Computed values

Formula  Space group  Case  Method  Result
CsY2Te3  P-6m2  -  r2SCAN+rVV10  density 5.40 g cm⁻³; formation energy with respect to competing phases 17 meV atom⁻¹; cohesive energy (E_coh) 4.45 eV per atom; N(EF) 0.36 per eV per atom
Ag3CuIn2(SO4)6  P-1  -  r2SCANh  density 4.23 g cm⁻³; formation energy with respect to competing phases 9 meV atom⁻¹
NaSn2Sb2  R-3m  -  r2SCAN+rVV10  density 5.52 g cm⁻³; cohesive energy (E_coh) 2.93 eV per atom; N(EF) 0.422 per eV per atom
Mg3AsP  P3m1  -  r2SCAN  density 2.94 g cm⁻³; formation energy with respect to competing phases 39 meV atom⁻¹; cohesive energy (E_coh) 3.05 eV per atom
SrNiO2  P21/c  no spin  r2SCAN  density 5.20 g cm⁻³; cohesive energy (E_coh) 5.10 eV per atom
Ca2Ta3N6  P63/mcm  -  r2SCAN  density 8.13 g cm⁻³; formation energy with respect to competing phases 388 meV atom⁻¹; cohesive energy (E_coh) 6.19 eV per atom; N(EF) 0.36 per eV per atom
GdIn7Se20  P1  -  r2SCAN+rVV10  density 5.29 g cm⁻³; formation energy with respect to competing phases 72 meV atom⁻¹; cohesive energy (E_coh) 3.29 eV per atom
Hf2Zr2WC5  P63/mmc  -  r2SCAN  density 10.70 g cm⁻³; formation energy with respect to competing phases 30 meV atom⁻¹; cohesive energy (E_coh) 7.85 eV per atom; N(EF) 0.09 per eV per atom